Calculated properties

| formula | symmetry | case | theory | remark | result |
|---|---|---|---|---|---|
| polar orthorhombic (Pca21) Hf0.5Zr0.5O2 with Ba on 6.25% of the cation sites and compensating vacancies on 3.12% of the O sites | - | cell and ions relaxed to zero stress, single Hf15Zr15Ba2O62 SQS cell | DFT (LDA) | not checked against measurements | average high-frequency dielectric constant ε_∞ 5.27 |
| O-site vacancy in an amorphous InGaZnO4 model cooled at 3 K/ps | - | mean over O sites coordinated by 3 In and 1 Ga | DFT-r2SCAN | a learned potential made the glass; not checked against measurements | energy offset from the mean O site, q = +2 0.01 eV |
| titanium disilicide | Fddd, No. 70 | C54 phase, b < a < c, uniaxial tension along [010], all other stress components relaxed | DFT-r2SCAN | - | volumetric strain at a tensile strain of 15% 12.2 %; volumetric strain at a tensile strain of 17.5% 14.2 %; volumetric strain at a tensile strain of 20% 16.0 %; volumetric strain at a tensile strain of 22.5% 17.7 % |
| gas-phase ion-pair formation e⁻ + RhCp(CO)(OH2) → RhCp(OH2)⁻ (as loosely held pieces) + CO⁺ + e⁻ | - | - | r2SCAN-D4//ωB97X-D3(BJ) | not checked against measurements | E_th (thermochemical, 0 K) 15.78 eV |
| HZO | Cmmm, No. 65 | substitutional B on the Zr site (B_Zr) | DD-RSH-CAM | this method missed its lab check on levels | 0–0 transition energy for electron capture starting from charge state 0 4.56 eV; relaxation energy for electron capture in charge state 0 1.86 eV; mean phonon energy E_ph for capture of an electron by the 0 charge state 57 meV; lower bound on the HR factor for electron capture at charge 0 32.8; classical energy barrier to non-radiative electron capture by the defect in charge state 0 0.98 eV; luminescence peak if a centre of charge 0 captures an electron radiatively 2.70 eV |
| gas-phase dissociative electron attachment e⁻ + InMe(NH2) → InMe + NH2⁻ | - | - | r2SCAN-D4//ωB97X-D3(BJ) | not checked against measurements | E_th (thermochemical, 0 K) 1.14 eV |
| CO on Al/Ni-terminated NiAl(110) with 5.3 preadsorbed Al(CH3) per nm² | - | periodic surface cell of 0.94 square nanometres | RPBE//rev-vdW-DF2 | the same calculation in rev-vdW-DF2 missed its lab check on clean surfaces | adsorption energy E_ads (negative = bound) -0.85 eV; adsorption energy difference from the bare surface (positive if weaker) 0.08 eV |
| zirconium | P63/mmc, No. 194 | P on Zr's site at the I2 stacking fault on (0001) | DFT-r2SCAN | - | distance between phosphorus and its closest atom, for P on the site nearest the fault plane 3.042 angstrom; shortest interatomic distance to P at a site far from the fault 3.064 angstrom; defect relaxation volume away from the fault, in the bulk-like region -16.8 Å³ |
| SiO2 layer on Si0.75Ge0.25(110) strained to match silicon in-plane | - | Si dangling bond (backed by three Si, a centre of the Pb family) near the interface, 0.9 Å into the Si0.75Ge0.25 from interface 1, total charge +1, reaction: Si-H + H on an anion → bare Si + H2 | HISS | one path at one site in one model; the same calculation in HSE06 missed its lab check | E_TS − E_IS 0.93 eV; E_a,rev 0.44 eV; reaction energy ΔE_r (E_FS − E_IS) 0.49 eV |
| reaction Rh(acac)(cod)* → Rh(cyclo[CH2CH2CHCHCH2CHCHCH])(acac)* + H* on Rh(111) precovered with 5.7 NH per nm² | - | 1.57 nm² cell, acac: acetylacetonate, cod: 1,5-cyclooctadiene | RPBE//rev-vdW-DF2 | it binds differently on the clean surface | ΔΔE_TS (covered − clean, each vs. gas phase) 2.67 eV |
| PH3 adsorbed on bare Si(100), with buckled dimers (p(2×2)) | - | coverage 0.85 per nm², intact | r2SCAN+rVV10 | - | shortest bond length between an P atom of the adsorbate and an Si atom of the surface 2.29 angstrom; largest change in P-H bond length on adsorption -0.012 angstrom |
| reaction between HF and Zn(OH)(OGa(OH)2(H2O))(H2O)2 in water yielding GaF(OH)2(H2O) and Zn(OH)2(H2O)2 | - | un-ionized molecules at 1 M in pure water, without explicit solvation | DLPNO-CCSD(T)/CBS//B3LYP-D4 plus ωB97M-V/SMD solvation | checked against only a few measurements; the continuum hydrates HF too weakly | G(products) − G(reactants) at 25 °C 21.6 kJ/mol |
| gaseous SnH3(NHtBu) | - | name: (tert-butylamido)trihydridotin | B2GP-PLYP-D3(BJ)//ωB97X-D3(BJ) | not checked against measurements | first vertical ionization energy 8.37 eV; adiabatic IP 7.75 eV |
| gaseous VCp | - | name: (cyclopentadienyl)vanadium | binary-encounter-Bethe (BEB) theory on Hartree-Fock orbitals with an ωB97M-V threshold | not checked against measurements; Hartree-Fock's electronic state may differ from DFT's | total ionization cross section at an incident electron energy of 50 eV 14.4 Å²; total ionization cross section at an incident electron energy of 70 eV 14.8 Å²; total ionization cross section at an incident electron energy of 100 eV 14.2 Å²; total ionization cross section at an incident electron energy of 200 eV 11.2 Å²; total ionization cross section at an incident electron energy of 500 eV 6.63 Å²; total ionization cross section at an incident electron energy of 1000 eV 4.04 Å² |
| amorphous SiO2 of ordinary density, built by bond switching | - | reaction Si-O + H2O → Si-OH + H-O of one molecule with one Si-O bond, at one 1.63 Å bond picked for a low transition state, with the attacked Si bonded to 4 O, and the leaving O to 2 Si at an angle of 130° to the bond | transition-state theory on r2SCAN+rVV10 | not checked against measurements; the glass is a bond-switching model; no tunnelling or back reaction | log10 of the pre-exponential factor in s⁻¹ at 900 °C, including the zero-point contribution 13.3 |
| elementary step CHCHCHCHC* + * → CHCCHCHC* + H* on Ni(111) | - | - | optB88-vdW//rev-vdW-DF2 | not checked against measurements | energy change of the surface reaction, each species adsorbed on its own -0.24 eV |
| splitting of adsorbed NH2NH into adsorbed NH2N and one hydrogen adatom on the nitrogen-terminated (10-11) plane of epsilon-phase TaN | - | - | RPBE//rev-vdW-DF2 | not checked against measurements | energy change of the surface reaction, each species adsorbed on its own -0.87 eV |
| w-AlN:Y with Y at 33.3% of cation sites | - | (0001)-oriented film at +1% biaxial strain, single Al32Y16N48 special quasirandom structure, monodomain | DFT-PBEsol | not checked against measurements | elastic stiffness coefficient c11 (Voigt notation) 239 GPa; elastic stiffness coefficient c12 (Voigt notation) 125 GPa; elastic stiffness coefficient c13 (Voigt notation) 116 GPa; elastic stiffness coefficient c33 (Voigt notation) 198 GPa; elastic stiffness coefficient c44 (Voigt notation) 79 GPa |
| Ir2Ca2Si | C2/c, No. 15 | r2SCAN-relaxed structure, b < c < a | PBEsol + Boltzmann transport with a constant mean free path | the same calculation in r2SCAN missed its lab check; so anisotropic that a polycrystal's value can lie far from the mean | n_H(295 K) from the magnitude of the mean Hall coefficient 1.19 ×10²² cm⁻³; ratio of Hall mobility to mean free path (in nm) at 295 K 1.36 cm²/Vs |
| gaseous NiCp | - | name: (cyclopentadienyl)nickel | r2SCAN-D4//ωB97X-D3(BJ) | not checked against measurements; a ground state's spin is unsure | EA (adiabatic) 0.90 eV; vertical electron detachment energy of the anion 1.09 eV |
| pentatitanium trisilicide | P63/mcm, No. 193 | Pt interstitial defect (Pt_i) | PBEsol on r2SCAN geometries | not checked against measurements; a lower electronic state may exist | dissolution energy of Pt, referenced to bulk Pt 0.24 eV |
| aqueous-phase Si–N bond cleavage by H2O, aided by ethylenediamine, in the SiN_x model cluster Si(NH2)3-NH2 | - | 3 additional explicit water molecules, 1 M etchant, associative mechanism | r2SCAN-D4/SMD//B3LYP-D4 | this method missed its lab check; ωB97M-V's Si-N barriers are far below those from measured etch rates | Δ‡G at 25 °C (greatest increase from the reactants or any preceding local minimum) 45.7 kJ/mol; per-bond log10 TST rate (rate in s⁻¹) for 1 M etchant at T = 25 °C 4.8 |
| Ru(0001), with a quarter layer of O in hcp hollows (2×2) | - | Cl atom (bonded to 3 Ru of the surface) of reacted ClF3 (split into Cl (on Ru) and 3 × F (on Ru)), coverage 0.99 per nm² | r2SCAN ΔSCF on r2SCAN+rVV10 geometries | not checked against measurements; other products may be lower | E_B(Cl 2p3/2) + Φ(adsorbate-free surface) − E_B(Cl 2p3/2 of Cl bonded to 3 F in gas-phase ClF3) -9.09 eV; chlorine 2p3/2 chemical shift (initial-state part, relative to chlorine bonded to 3 F in ClF3 vapour, after adding the work function of the surface without adsorbates) -4.91 eV; core-hole screening part of ΔE_B(Cl 2p3/2) relative to Cl coordinated by 3 F in ClF3(g), with the adsorbate-free work function Φ added -4.18 eV |
| S replacing one Se atom in isolated 1L pentagonal PdSe2 | - | - | r2SCAN+rVV10 | a lower bound, as the guest's own compounds aren't counted; not checked against measurements | E^f[D^0] at the Se-rich limit, with α-S as the S reservoir -0.02 eV; E^f[D^0] at the Pd-rich limit, with α-S as the S reservoir -0.27 eV |
| gaseous H2O2⁺ | - | doublet, cation of: hydrogen peroxide | ωB97X-D3(BJ) | - | q_Hirshfeld per OH group 0.5 e; spin population of each OH moiety from Hirshfeld analysis 0.50 |
| CH2CCHC(ads) → CHCCHC(ads) + H(ads) on Al-terminated θ-phase CuAl2(001) | - | - | rev-vdW-DF2 | not checked against measurements; the surface itself rearranges | energy change of the surface reaction, each species adsorbed on its own 0.85 eV |
| sapphire (aluminum oxide) | - | C interstitial defect (C_i), charge 0, atom: Al with 5 O at 1.84 to 2.08 Å and 1 C at 1.91 Å, 1.9 Å from the defect | r2SCAN ΔSCF | such values missed their lab check, which had only other elements | Al 2p core-electron binding energy shift (ΔCEBE) relative to the pristine lattice -0.98 eV; initial-state Al 2p binding-energy shift with respect to the pristine crystal -0.77 eV; final-state relaxation contribution to the Al 2p BE shift from the perfect-lattice value -0.21 eV |
| Ti at the Σ3 (111)[1-10] symmetric tilt grain boundary in bcc W | - | substituting for W 2.0 Å from the boundary plane, one solute atom per 0.70 nm² | DFT-r2SCAN | this method missed its lab check | impurity segregation energy with respect to the substitutional position in bulk W (negative = attractive) 0.10 eV |
| MgO | Fm-3m | Cr on Mg's site, in its lowest form at each charge | DFT-r2SCAN | the supercell may bias an open shell's anisotropy; not checked against measurements | minimum eigenvalue of the elastic dipole tensor P(q = +2), electron chemical potential at the VBM (positive for a defect that expands the host) 1.0 eV; elastic dipole tensor, middle principal component, q = +2, E_F at VBM, positive if the defect expands the lattice 1.0 eV; elastic dipole tensor, max. principal value (q = +2, E_F at VBM, > 0 for expansion) 1.6 eV |
| amorphous 4:2:3 indium-gallium-zinc oxide | - | O atom (bonded to 2 In, 1 Ga and 1 Zn; 3.50 Å from the defect) at an O vacancy holding one H (charge -1; as H on metal; the missing O was bonded to 1 In, 1 Ga and 1 Zn; nearest metals Zn at 1.8 Å, In at 1.8 Å, In at 2.8 Å, In at 2.9 Å and Ga at 3.1 Å) | LAK on r2SCAN geometries | such values missed their lab check; a learned potential made the glass; metals trap two of the electrons, and in HSE06 such forms are almost never as stable as charge +1 | ¹⁷O quadrupole coupling C_Q (eQV_zz/h) 3.05 MHz |
| P at the coherent twin boundary of a Σ3 (111)[1-10] symmetric tilt bicrystal of fcc Cu | - | substituted for Cu, areal solute concentration 3.01 atoms/nm² | LAK + Landauer transport | the same calculation in r2SCAN missed its lab check on pure metals' clean boundaries; the solute hardly binds there; the solute's site lies off the boundary plane; may not be converged | solute contribution to the specific grain boundary resistance 0.23 fΩ m²; RA 0.255 fΩ m²; mean reflection coefficient for electrons 22.2 %; areal Landauer conductance 0.8677 ×10¹⁵ S/m² |
| bulk Co | P63/mmc | etch reaction Co(s) + 2 CH3COOH(g) → Co(CH3COO)2(g) + H2(g) | RPBE//r2SCAN+rVV10 | only r2SCAN+rVV10 has a lab check's verdict; another spin state is close in energy | net reaction energy per atom removed 1.52 eV |